tetragonal CrFe5Al2 (No. 139) by LDA (remark: doubtful: it includes the strain energy of another functional's geometry) => E_f -0.2 eV atom⁻¹
trigonal Sn2TiSe3Te3 (No. 156) by HSE06 (remark: doubtful: it includes the strain energy of another functional's geometry) => E_f -0.5 eV atom⁻¹
monoclinic SbTeSe3 (No. 11) by PET-OMat-S (machine-learned potential) (remark: doubtful: it relaxed to a cell whose proportions differ from the given one's by over 8%) => E_f -0.1 eV atom⁻¹
hexagonal Au5Zn (No. 189) by LDA => E_f -0.1 eV atom⁻¹
WMoS6 (P3m1) by r²SCAN => E_f -0.1 eV atom⁻¹
cubic Ti6In2O (No. 225) by MS-B86bl => E_f -0.7 eV atom⁻¹
SrCa4Bi2O2 (Pmm2) by PBEsol => E_f -1.8 eV atom⁻¹
cubic LaGa (No. 221) by HSE06 => E_f -0.6 eV atom⁻¹
monoclinic ZrGeSi2O8 (No. 6) by PBEsol => E_f -2.6 eV atom⁻¹
tetragonal Y2HfIr3 (No. 123) by PET-MAD-S 1.6 (machine-learned potential) => E_f -1.0 eV atom⁻¹
Ta2CoSi2 (P4/mbm) by HSE06 (remark: doubtful: it includes the strain energy of another functional's geometry) => E_f -0.4 eV atom⁻¹
tetragonal Hg2SnS2Te (No. 139) by HSE06 (remark: doubtful: it includes the strain energy of another functional's geometry) => E_f 0.0 eV atom⁻¹
monoclinic Y2Co2CAl2 (No. 12) by PBEsol => E_f -0.5 eV atom⁻¹
rhombohedral Sn2PSe2 (No. 166) by MACE-MPA-0 (machine-learned potential) (remark: doubtful: it includes the strain energy of another functional's geometry) => E_f -0.2 eV atom⁻¹
orthorhombic WMoCo (No. 44) by r²SCAN-L (remark: doubtful: it includes the strain energy of another functional's geometry) => E_f 0.3 eV atom⁻¹
monoclinic FeAlSi (No. 12) by MACE-MPA-0 (machine-learned potential) => E_f -0.3 eV atom⁻¹